Calculated properties

According to DFT-PBEsol, the (100) facet of Pt$_5$Zn$_2$Al (space group Pbam, No. 55) (film thickness 5.4 Å) has a WF of 4.9 eV.
At the hybrid DFT (HSE06) level, substitutional C on the N site (CN) (next to 5 Ti and 1 Zr) in ZrTi$_2$Nb$_2$N$_5$ (space group I4mm, No. 107) (1/25 substitution) (remark: doubtful: it includes the strain energy of another functional's geometry) shows a substitution energy E$_{sub}$ of 1.1 eV.
According to DFT-PBEsol, the (010) facet of CeCoC$_2$ (space group Cc, No. 9) (film thickness 13.0 Å) has a surface energy σ of 1.6 J/m2.
At the hybrid DFT (HSE06) level, Rb$_2$GeClI$_2$Br (space group Immm, No. 71) (remark: doubtful: the cell and its end members may not have kept one structure) shows an E$_{mix}$ (ref. Rb$_2$GeClBr$_3$ and Rb$_2$GeClI$_3$, both Immm) of -16.02 meV atom⁻¹.
At the PBEsol+D3(BJ) level, the (100) facet of BaMg$_2$AuAg (space group I4mm, No. 107) (film thickness 8.9 Å) shows a WF of 3.3 eV.
At the hybrid DFT (HSE06) level, BaLaPd2P2 (space group P-3m1) shows a DOS near E$_F$ (about ±0.2 eV) of 0.216 states/eV per atom.
According to r2SCAN+SOC, Y substituting for Bi (site 1 of 2) in rhombohedral BaBiO3 (space group R-3) (1 in 6) has a substitution energy E$_{sub}$ of -7.4 eV.
At the BEEF-vdW level, substitutional Ru on the In site (RuIn) in rock-salt InSe (1/16 substitution) (remark: doubtful) shows a substitution energy E$_{sub}$ of 0.8 eV.